Br-doped ZnSe (F-43m, 6.25% of Se sites substituted, 1.4×10²¹ cm⁻³), non-SOC calculation, ordered array of neutral impurities, host at its undoped r2SCAN lattice constants by HSE06 on r²SCAN geometries (remark: not checked against measurements; the sampled k-points may miss some valleys) → Fermi energy EF above the conduction-band minimum (CBM) 1.461 eV
antimony-doped TiO2 in the anatase (I41/amd) structure (Sb on 6.25% of Ti sites, 1.8×10²¹ Sb atoms per cm³), non-SOC calculation, ordered array of neutral impurities, host at its undoped r2SCAN lattice constants by TASK on r²SCAN geometries (remark: not checked against measurements; the Fermi level is uncertain) → Fermi energy EF above the conduction-band minimum (CBM) 0.419 eV
antimony-doped cubic SrTiO3 (space group Pm-3m), 12.5% Ti-site substitution, 2.1×10²¹ cm⁻³, non-SOC calculation, ordered array of neutral impurities, host at its undoped r2SCAN lattice constants by LAK on r²SCAN geometries (remark: not checked against measurements; forms that distort the whole host were lower) → electron Fermi energy (EF − Ec) from the unperturbed host band structure at the same carrier concentration 0.214 eV, rigid-band density of states at the Fermi level of the undoped host at the same electron concentration 1.7e+22 per eV per cm³
Ge-doped ZnO (P63mc, 2.78% of Zn sites substituted, 1.2×10²¹ cm⁻³), neutral dopant in a 3m configuration, repeated periodically, cell clamped at the dopant-free r2SCAN lattice, SO coupling ignored by LAK on r²SCAN geometries (remark: not checked against measurements; another form is close in energy, and other methods may prefer it) → Fermi level relative to the conduction band minimum of the undoped host at the same electron concentration with a jellium background 1.653 eV
Sb-doped Zn2SnO4 (P4122), 12.5% Sb_Zn, 3.1×10²¹ cm⁻³, ordered neutral dopants, site CN = 4 (O neighbors), undoped-host lattice (r2SCAN), site sym. 2, w/o SOC by TASK on r²SCAN geometries (remark: not checked against measurements) → electron Fermi energy (EF − Ec) from the unperturbed host band structure at the same carrier concentration 1.801 eV, rigid-band density of states at the Fermi level of the undoped host at the same electron concentration 3.8e+21 per eV per cm³
hexagonal wurtzite-phase CdS, space group P6₃mc (No. 186), with Cl on 6.25% of the S sites (1.2×10^21 cm^-3), neutral dopant repeated periodically, cell clamped at the dopant-free r2SCAN+rVV10 lattice, SO coupling ignored by r2SCAN (remark: not checked against measurements) → Fermi level relative to the conduction band minimum of the undoped host at the same electron concentration with a jellium background 1.357 eV
silicon-doped cubic BN (space group F-43m), 3.12% B-site substitution, 2.7×10²¹ cm⁻³, non-SOC calculation, ordered array of neutral impurities, host at its undoped r2SCAN lattice constants by LAK on r²SCAN geometries (remark: not checked against measurements) → Fermi level relative to the conduction band minimum of the undoped host at the same electron concentration with a jellium background 0.725 eV
germanium-doped cubic BN (space group F-43m), 6.25% B-site substitution, 5.3×10²¹ cm⁻³, non-SOC calculation, ordered array of neutral impurities, host at its undoped r2SCAN lattice constants by TASK on r²SCAN geometries (remark: not checked against measurements) → electron Fermi energy (EF − Ec) from the unperturbed host band structure at the same carrier concentration 1.193 eV, rigid-band density of states at the Fermi level of the undoped host at the same electron concentration 7.5e+21 per eV per cm³